Computed values

Calculations on ScIn6GaN8 (P3m1, #156) with DFT (r2SCAN) yield a harmonic average of the effective mass of holes over crystal directions of 0.311 m0. Calculations on La2Rh2AlSi (P4mm, #99) with DFT (r2SCAN) yield an average volume per atom of 22.1 Å3/atom. Calculations on HfZr3Pd6Ag2 (I4mm) with DFT-PBEsol yield a bulk modulus K of 163 GPa. Calculations on CoNiGe4 (R-3m, #166) (at 5 GPa) with MACE-MPA-0 (machine-learned potential) yield a lowest zone-center optical phonon frequency (negative if imaginary) of 71.84 1/cm.